DFT results

Al (111) [Fm-3m] on top of MgF2 (100) [P42/mnm] by r2SCAN+rVV10 → shortest interfacial contact distance 2.19 Å, interface dipole (ID) 0.00 eV
HfW2 on ZnO(000-1) by DFT-r2SCAN → interfacial energy per unit area (γ_int) -4.37 J m⁻²
MgSiAs2 (101) [I-42d]/AgGaS2 (101) [I-42d], coincidence cell 3 by r2SCAN+rVV10 (remark: this method missed its lab check) → valence-band offset (film minus the substrate) 0.09 eV, conduction-band offset (film minus the substrate) -0.04 eV
MgAl2Se4 (0001) [R-3m]/AlInN2 (110) [Pmc21] [wurtzite (10-10)] by r2SCAN+rVV10 with HSE06 band edges → valence-band offset (film minus the substrate) 0.31 eV, conduction-band offset (film minus the substrate) -0.25 eV
amorphous Zr0.6Ba0.4O1.6 on 4H-SiC by DFT-r2SCAN (remark: a learned potential made the glass) → gate dielectric density 4.974 g/cc, ε∞ of the gate dielectric 3.666
MgCu2–AlN (0001) interface by DFT-r2SCAN → interfacial energy per unit area (γ_int) 1.76 J m⁻²
Mo (110)–LaOCl (001) interface by r2SCAN+rVV10 with HSE06 band edges → ΦBn 1.46 eV
CuPd(110) on Sr2TiO4(001) (K2NiF4 structure) by r2SCAN+rVV10 (remark: this method failed a lab check: a work of adhesion's change between two substrates) → interface separation energy 1.08 J m⁻², work of adhesion (capped at twice the metal surface energy) 1.08 J m⁻², equilibrium contact angle 116 deg
Ti2AlN (0001) [P63/mmc] on top of RuP2 (001) [Pnnm] by r2SCAN+rVV10 (remark: this method failed a lab check: work of separation) → work of separation per unit area 5.08 J m⁻²
RhSn2–Ge (110) interface by r2SCAN with HSE06 band edges (remark: this method failed its lab check) → ΦBn 0.55 eV, ΦBp 0.10 eV
CaI2 (0001) [P-3m1] on top of ZnO (11-20) [P63mc] by r2SCAN+rVV10 → work of separation per unit area 0.32 J m⁻², shortest interfacial contact distance 3.02 Å, interface dipole (ID) -0.71 eV
R3m NiS(02-21) on P63/m LaBr3(11-20) by r2SCAN+rVV10 → shortest interfacial contact distance 2.54 Å, interface dipole (ID) 0.38 eV
crystalline NbTc on amorphous HfO2 by DFT-r2SCAN (remark: a learned potential made the glass; this method failed its lab check) → Φm,eff 3.961 eV
crystalline Hf3MoN4 deposited on a-Al2O3, with 7 interfacial O atoms per nm² by r2SCAN with HSE06 band edges (remark: a learned potential made the glass; doubtful) → ΦBp 2.804 eV
GeS (100) [Pnma] on top of SnTe (100) [Fm-3m] by r2SCAN+rVV10 → work of separation per unit area 0.43 J m⁻², shortest interfacial contact distance 3.40 Å, interface dipole (ID) 0.00 eV
amorphous Al0.6Sm0.4O1.5 on GaN by r2SCAN with hybrid band edges (remark: a learned potential made the glass; 4f levels left out) → valence band offset (barrier for holes) 1.033 eV